DFT results

hydroxylated wurtzite ZnO(0001) (5.6 bridging OH/nm²), surface Zn atom (bonded to 3 O, and to O of the adsorbate; 1.2 Å below the adsorbate-free surface's top heavy atom) beside reacted iPrOH (split into C3H7O (on Zn) and H (on O)), adsorbed at a surface density of 0.92 × 10¹⁴ per cm² | PBEsol ΔSCF on r2SCAN+rVV10 geometries (remark: the slab has an unscreened polarization field; the slab's own field lowers the top's lines by roughly 0.2 eV against the substrate's; other products may be lower) | XPS chemical shift of Zn 2p3/2 from the substrate component 0.10 eV